r2SCAN run on Ti at the (21-31) twin boundary in hcp Ru, substituting on the most compressed Ru site, one solute atom per 0.93 nm² (remark: this method missed its lab check) finished: segregation energy from a substitutional site in bulk Ru (negative if bound) = 0.00 eV